| crystal | case | method | remark | energy of the -1/-2 transition level relative to the valence-band edge of Si₀.₂₅Ge₀.₇₅ [eV] |
|---|---|---|---|---|
| near-interface V_Si at SiO₂/relaxed Si₀.₂₅Ge₀.₇₅(001) | 1.0 Å into the Si0.25Ge0.75 from interface 1, at a site bonded to 1 Ge + 1 O + 2 Si | r2SCAN meta-GGA | one site in one model; includes a wider rearrangement of the stack; not converged with the cell's size; the same calculation in HSE06 missed its lab check | 0.42 |